Q: What does DD-RSH-CAM give for the point defect F_Sb in B3 AlSb?
A: The highest stable charge is 2 e and the lowest stable charge is -2 e.

Q: What does r²SCAN with HSE06 band edges give for interstitial Co in α-AlF3 (R-3c) (remark: a lower state may be missing; the carriers may be the host's own; a charge may not be stable; the guest may have taken a host atom's site)?
A: The highest stable charge is 3 e.

Task: estimate the r²SCAN with HSE06 band edges result for the point defect In_Ba in rhombohedral BaTiO3 (remark: this method missed its lab check).
Answer: highest stable charge 1 e and lowest stable charge -1 e

Q: What does DD-RSH-CAM give for the point defect Sn_C in zinc blende SiC?
A: The highest stable charge is 3 e and the lowest stable charge is 0.00 e.

Task: estimate the HSE result for the point defect Ag_i in α-quartz SiO2 (remark: a lower state may be missing; a charge may not be stable; the carriers may be the host's own; this method missed its lab check).
Answer: highest stable charge 2 e

Task: estimate the HSE result for the point defect Pd_i in α-Al2O3 (R-3c, No. 167) (remark: a further charge may be stable; a lower state may be missing; the guest may have taken a host atom's site; this method missed its lab check).
Answer: highest stable charge 4 e

Q: What does HSE give for the point defect K_Al in zinc blende AlAs?
A: The highest stable charge is 1 e and the lowest stable charge is -2 e.

Task: estimate the r²SCAN with HSE06 band edges result for interstitial Mg in Zn2SnO4 (P4122) (remark: a further charge may be stable; a lower state may be missing; the guest may have taken a host atom's site).
Answer: highest stable charge 2 e

Task: estimate the DD-RSH-CAM result for the point defect Sb_Ti in tausonite (SrTiO3) (remark: this method missed its lab check).
Answer: highest stable charge 1 e and lowest stable charge 0.00 e

Task: estimate the DD-RSH-CAM result for the point defect W_i in baddeleyite-type HfO2 (remark: a lower state may be missing; a further charge may be stable; this method missed its lab check).
Answer: highest stable charge 6 e and lowest stable charge 0.00 e

Q: What does DD-RSH-CAM give for the point defect Co_Ge in zinc blende GeSi (remark: this method missed its lab check)?
A: The highest stable charge is 0.00 e.

Q: What does DD-RSH-CAM give for vanadium at the zirconium position in baddeleyite (ZrO2) (remark: this method missed its lab check)?
A: The highest stable charge is 1 e and the lowest stable charge is -2 e.

Task: estimate the DD-RSH-CAM result for the point defect F_i in β-MoSi2 (P6222, No. 180) (remark: a lower state may be missing; a charge may not be stable; a further charge may be stable; this method missed its lab check).
Answer: highest stable charge 1 e and lowest stable charge -1 e

Task: estimate the HSE result for C on Te's site in α-GeTe (R3m) (remark: a further charge may be stable; this method missed its lab check).
Answer: highest stable charge 0.00 e and lowest stable charge -2 e

Q: What does r²SCAN with HSE06 band edges give for the point defect Al_C in orthorhombic Si2CN4 (Aea2, No. 41) (remark: a further charge may be stable; this method missed its lab check)?
A: The highest stable charge is 3 e and the lowest stable charge is -1 e.

Q: What does DD-RSH-CAM give for Sc on C's site in C (Fd-3m) (remark: a charge may not be stable; this method missed its lab check)?
A: The highest stable charge is 2 e.